Within r2SCAN and r2SCAN+rVV10, F1 I1 O2 (space group P2₁2₁2₁, #19) (remark: signs depend on the cell's orientation) is found to have a r63 of 9.44 pm/V, a r52 of 8.61 pm/V and a r41 of 5.75 pm/V.
4H-PbI₂ was studied in r2SCAN and r2SCAN+rVV10 (remark: signs depend on the cell's orientation), where its r51 equals 0.63 pm/V, its r33 equals 0.53 pm/V and its r13 equals 0.19 pm/V.
Within DFT (r2SCAN), Nb4 O11 Sr1 (space group P6₃22, #182) (remark: signs depend on the cell's orientation) is found to have a r41 of -2.67 pm/V.
Ca2 Mo1 O5 (space group C2, #5) was studied in DFT (r2SCAN) (remark: signs depend on the cell's orientation), where its r61 equals 2.04 pm/V, its r32 equals 1.04 pm/V, its r43 equals 0.98 pm/V, its r22 equals 0.70 pm/V, its r12 equals 0.30 pm/V and its r52 equals -0.24 pm/V.
N3 Sr1 W1 (space group P1, #1) was studied in DFT (r2SCAN) (remark: signs depend on the cell's orientation), where its r61 equals -2.01 pm/V, its r42 equals -1.72 pm/V, its r23 equals -1.70 pm/V, its r31 equals 1.60 pm/V, its r43 equals 1.46 pm/V and its r12 equals 1.16 pm/V.
Al1 Bi1 Cu2 Se4 (space group I-42m, #121) was studied in r2SCAN and r2SCAN+rVV10 (remark: signs depend on the cell's orientation), where its r41 equals 2.98 pm/V and its r63 equals 1.29 pm/V.
Within r2SCAN and r2SCAN+rVV10, Al1 Br4 Cu1 (space group P-42c, #112) (remark: signs depend on the cell's orientation) is found to have a r63 of -1.51 pm/V and a r41 of -1.45 pm/V.
Within DFT (r2SCAN), Al1 N7 O2 Si5 Sr1 (space group P1, #1) (remark: signs depend on the cell's orientation) is found to have a r22 of 3.90 pm/V, a r11 of 2.64 pm/V, a r12 of -2.02 pm/V, a r23 of 1.79 pm/V, a r62 of 1.22 pm/V and a r33 of -0.87 pm/V.
Within DFT (r2SCAN), SrZrGe2O7 (space group C2) (remark: signs depend on the cell's orientation) is found to have a r43 of -2.58 pm/V, a r32 of -2.05 pm/V, a r41 of 2.03 pm/V, a r52 of 1.04 pm/V, a r61 of 0.79 pm/V and a r63 of 0.60 pm/V.
Within r2SCAN and r2SCAN+rVV10, In1 Te1 (space group R3m, #160) (remark: signs depend on the cell's orientation) is found to have a r22 of -3.54 pm/V, a r33 of 0.48 pm/V, a r51 of 0.47 pm/V and a r13 of 0.35 pm/V.
Within r2SCAN and r2SCAN+rVV10, gamma-InSe (remark: signs depend on the cell's orientation) is found to have a r22 of -3.00 pm/V, a r33 of -1.05 pm/V, a r51 of 0.16 pm/V and a r13 of 0.04 pm/V.
gittinsite (CaZrSi₂O₇) was studied in DFT (r2SCAN) (remark: signs depend on the cell's orientation), where its r41 equals 2.59 pm/V, its r43 equals -1.92 pm/V, its r32 equals -1.47 pm/V, its r63 equals 1.00 pm/V, its r52 equals 0.98 pm/V and its r22 equals 0.86 pm/V.
Within r2SCAN and r2SCAN+rVV10, As2 Bi1 S4 (space group P1, #1) (remark: signs depend on the cell's orientation) is found to have a r22 of -12.3 pm/V, a r33 of -10.9 pm/V, a r42 of -9.82 pm/V, a r51 of -9.65 pm/V, a r11 of 8.43 pm/V and a r43 of 6.37 pm/V.
BaBAsO5 (space group P3121) was studied in DFT (r2SCAN) (remark: signs depend on the cell's orientation), where its r41 equals -0.62 pm/V and its r11 equals 0.37 pm/V.